First-principles data

When C12H8O4 (P-1) is calculated with r2SCAN+rVV10, the elastic constant C45 is -23.2 GPa, the elastic constant C46 is 12.0 GPa and the elastic constant C56 is -4.8 GPa.
When Pr3SiN3Se2 (R-3) is calculated with r2SCAN shifted to the HSE06 gap (remark: 4f levels left out), the direct absorption onset at α = 1 μm⁻¹ is 3.12 eV, the theoretical energy difference ΔE (absorption onset minus band gap) is 0.14 eV, the direct absorption onset at α = 10 μm⁻¹ is 3.57 eV, the 589 nm absorption coefficient due to k-conserving transitions is 0.00 per μm and the ideal solar cell efficiency η (thickness L = 0.5 μm, direct absorption) is 3.5 %.
When SnCrO2 (No. 166) is calculated with HSE06, the theoretical bandgap is 0.00 eV.
When Ir4VNb3 (No. 10) is calculated with r²SCAN, the magnetic moment per atom is 0.10 μB per atom.
We ran r2SCAN+rVV10 on In2Bi (P63/mmc) and found that its distance between the nearest indium and bismuth atoms is 3.17 Å and its nearest-neighbour spacing d(In–In) is 3.25 Å.
When BeFr2Te2 (No. 72) is calculated with r2SCAN+rVV10, the ΔE(VB1–VB2) is 0.04 eV.
When Pd8MnV2 (No. 12) is calculated with r²SCAN, the partial DOS of V 3d states at EF per eV and V atom is 1.39, the partial DOS of Mn 3d states at EF per eV and Mn atom is 0.17 and the partial DOS of Pd 4d states at EF per eV and Pd atom is 0.32.
We ran r²SCAN on Ru2TaMg (No. 225) and found that its ε2^inter(0.5 eV) is 91, its ε2^inter(0.75 eV) is 18, its ε2^inter(1 eV) is 8.0, its ε2^inter(1.25 eV) is 12, its ε2^inter(1.5 eV) is 12 and its ε2^inter(2 eV) is 23.
When Cu2MgP4 (No. 70) is calculated with r²SCAN, the bulk modulus B0 is 92 GPa.
When Zn5AgCu2Mg2 (No. 127) is calculated with r²SCAN, the hyperbolic window width is 0.00 eV and the average interband contribution to Im(ε) in the 800–2500 nm range is 68.
When In2Sc2Rb2O7 (No. 162) is calculated with HSE06, the theoretical bandgap is 4.21 eV.
When Cu4NiZr (No. 216) is calculated with r²SCAN, the bulk modulus B0 is 165 GPa.
When TlCaNdCl6 (P-31c) is calculated with r2SCAN+rVV10, the basal-plane hole effective mass is 1.0 m_0 and the effective mass of holes in the c direction is 0.99 m_0.
When IrK3Cl7 (No. 8) is calculated with r2SCAN+rVV10, the distance between the nearest iridium and chlorine atoms is 2.30 Å and the distance between the nearest potassium and chlorine atoms is 3.05 Å.
We ran r²SCAN on Sn2GaNb5 (No. 140) and found that its unscreened free-electron (Drude) plasma energy is 2.93 eV, its minimum Drude plasma frequency over polarization directions is 2.45 eV, its energy of the lowest plasmon mode is 19.62 eV, its percentage of solar radiation absorbed by an opaque slab is 43 %, its T_lum (film thickness 10 nm) is 21 % and its hyperbolic window width is 0.00 eV.
When VOBr2 (No. 71) is calculated with r2SCAN+U+rVV10, the V 3d PDOS per atom integrated over occupied states is 3.2, the normalized first moment of the occupied V 3d projected density of states about the VBM is -2.62 eV, the O 2p PDOS per atom integrated over occupied states is 4.8, the normalized first moment of the occupied O 2p projected density of states about the VBM is -3.55 eV, the Br 4p PDOS per atom integrated over occupied states is 5.3 and the normalized first moment of the occupied Br 4p projected density of states about the VBM is -2.13 eV.
We ran r²SCAN on Al5Mn (No. 51) and found that its avg. Bader charge (Mn) is -1.65 e and its avg. Bader charge (Al) is 0.33 e.
When CdSr2As2 (No. 36) is calculated with HSE06, the theoretical Eg^dir is 1.25 eV and the theoretical Eg (with SOC) is 1.20 eV.
We ran r2SCAN+rVV10 on C6H4FeN3O4S (No. 2) and found that its ratio of bulk modulus to shear modulus is 2.50, its longitudinal acoustic velocity is 3.08 km/s, its transverse speed of sound is 1.57 km/s, its average sound speed v_avg is 1.76 km/s, its ΘD is 231 K and its glass limit of κ_lat is 0.67 W/m-K.
We ran r²SCAN on Ir2NiLa6 (No. 14) and found that its partial DOS of La 5d states at EF per eV and La atom is 1.10, its partial DOS of La 4f states at EF per eV and La atom is 0.096, its partial DOS of Ni 3d states at EF per eV and Ni atom is 0.22 and its partial DOS of Ir 5d states at EF per eV and Ir atom is 0.21.
When CsCl-type CsF (No. 221) is calculated with r2SCAN shifted to the HSE06 gap, the direct absorption onset at α = 10 μm⁻¹ is 8.45 eV, the 589 nm absorption coefficient due to k-conserving transitions is 0.00 per μm and the ideal solar cell efficiency η (thickness L = 0.5 μm, direct absorption) is 0.0 %.
When CuC10N2H8I2Cl2 (No. 2) is calculated with HSE06, the theoretical bandgap is 3.08 eV.
We ran r2SCAN+U on MoFe2Sr3O9 (No. 12) and found that its electron effective mass m* is 1.80 m_0.
We ran r²SCAN on InPtTm (No. 189) and found that its elastic constant C11 is 168 GPa, its elastic constant C12 is 102 GPa, its elastic constant C13 is 97.3 GPa, its elastic constant C33 is 130 GPa and its elastic constant C44 is 54.9 GPa.
We ran r2SCAN+U on LiMnPO5H (No. 2) and found that its ΔHf is -2.22 eV atom⁻¹.
We ran r²SCAN on Al2Zn2Sc3 (No. 12) and found that its Sc 3d PDOS per atom integrated over occupied states is 2.1, its centre of gravity of the occupied Sc 3d states with respect to the Fermi energy is -1.75 eV, its Zn 3d PDOS per atom integrated over occupied states is 9.9, its centre of gravity of the occupied Zn 3d states with respect to the Fermi energy is -7.75 eV, its Al 3p PDOS per atom integrated over occupied states is 2.8 and its centre of gravity of the occupied Al 3p states with respect to the Fermi energy is -2.57 eV.
We ran r²SCAN on In2Au3Ag3 (No. 47) and found that its perceptual lightness L* is 91, its a* (CIELAB colour) is 0.00, its b* is 5 and its C* value in CIELAB color space is 5.
We ran r²SCAN on AlCu2Pt6 (No. 136) and found that its ρλ along the worst axis is 14.5 ×10⁻¹⁶ Ω m².
We ran r2SCAN+rVV10 on CsRbSiS3 (C2/m) and found that its ΔHf is -1.34 eV atom⁻¹.
When CoBiS (No. 198) is calculated with r²SCAN, the energy above the hull (EAH) is 157 meV per atom, the cohesive energy is 3.50 eV atom⁻¹, the calculated density is 9.43 g/cm³ and the heat of formation with spin-orbit effects included is -0.152 eV atom⁻¹.
When Ir2MnTi (No. 225) is calculated with r²SCAN, the distance between the nearest manganese and iridium atoms is 2.66 Å and the distance between the nearest titanium and iridium atoms is 2.66 Å.
We ran r²SCAN on Zn2NdPrSb2O2 (No. 99) and found that its distance between the nearest neodymium and oxygen atoms is 2.37 Å, its distance between the nearest praseodymium and oxygen atoms is 2.39 Å and its distance between the nearest zinc and antimony atoms is 2.71 Å.